First-principles data

fibrous red P; DFT-HSE06; electronic permittivity: 7.35; refractive index: 2.71; birefringence: 0.667; reflectance below the gap: 0.213; electronic polarisability: 3.60 Å³ per formula unit [experiment: P (black phosphorus, Cmce): size of the birefringence = 0.245 (at 520 nm); P (cubic): refractive index = 2.12 (at 589 nm)]
SrIrF₆ [Fm-3m]; r²SCAN and HSE06 (remark: has imaginary modes); electronic permittivity: 1.98; ionic permittivity: 1.90; refractive index: 1.41; birefringence: 0.000; reflectance below the gap: 0.029; electronic polarisability: 9.63 Å³ per formula unit